| crystal | space group | system | functional | remark | result |
|---|---|---|---|---|---|
| PbSi2 | #156 | - | PET-OMat-S (machine-learned potential) | - | heat of formation 0.3 eV per atom |
| Ni2InSb | Immm | - | PW91 | - | electronic DOS in a window of about ±0.2 eV centered on the Fermi energy 0.558 states/eV per atom; Fermi-surface average of v_F 4.851 10⁵ m/s |
| Sr4Pb3 | I-43d | - | PET-OMat-S (machine-learned potential) | without LO-TO splitting | highest Γ-point phonon frequency 110 cm^-1 |
| Cd3FeCoO6 | #167 | - | r²SCAN | - | magnetic moment 0.0 μB per atom |
| In5Sb4Bi | #160 | +2.4% isotropic strain within the (0001) plane | GGA-PBEsol | - | E_strained − E_unstrained 10.05 meV per atom; average of the two in-plane principal stresses (tension taken as positive) 1.801 GPa |
| CuI | P4/nmm | -2% uniaxial strain along [110] | LDA | - | E_strained − E_unstrained 0.319 meV per atom; longitudinal stress in uniaxial tension (+) or compression (−) -0.251 GPa |
| NaTl | Cmmm | - | GGA-PBE | - | electronic DOS in a window of about ±0.4 eV centered on the Fermi energy 0.504 states/eV per atom; total energy with respect to the Fd-3m-ordered phase 20.88 meV per atom |
| TiPtSe4 | #164 | - | r2SCAN+rVV10 | - | electronic DOS in a window of about ±0.4 eV centered on the Fermi energy 0.263 states/eV per atom |
| NbW2Ga6 | #21 | - | r²SCAN | doubtful: it includes the strain energy of another functional's geometry | heat of formation 0.0 eV per atom |
| Li3Mn3O4F4 | #12 | - | PBE+U | - | magnetic moment 0.9 μB per atom |
| ZrCuPb2 | #129 | - | GGA-PBEsol | - | ρ 11.17 g/cm3; mean nearest-neighbour (NN) spacing 2.865 Å; unit-cell edge length a 4.313 Å; c-axis lattice parameter 9.096 Å; avg. 1NN shell distance (Pb site) 3.001 Å |
| NaOH (sodium hydroxide) | #160 | shear strain of +2.25% between the [0001] and [11-20] directions | AM05 | doubtful | hole effective mass (harmonic mean over directions) 1.520 m_e |
| HfSiC2 | P63mc | - | MACE-MPA-0 (machine-learned potential) | doubtful: it relaxed to a cell whose proportions differ from the given one's by over 8% | heat of formation 0.0 eV per atom |
| ordered Ge0.8Si0.2 | #74 | +1.5% isotropic strain within the (001) plane | GGA-PBEsol | doubtful | E_strained − E_unstrained 3.831 meV per atom |
| InBN2 | #156 | - | r²SCAN | - | ρ 6.067 g/cm3; mean nearest-neighbour (NN) spacing 1.762 Å; unit-cell edge length a 3.053 Å; c-axis lattice parameter 20.84 Å; mean distance d_avg of the 4 nearest atoms from the In site 2.069 Å |
| LiAsO2 (lithium metaarsenite) | #156 | - | SevenNet-0+D3(BJ) (machine-learned potential) | without LO-TO splitting | highest Γ-point phonon frequency 688 cm^-1 |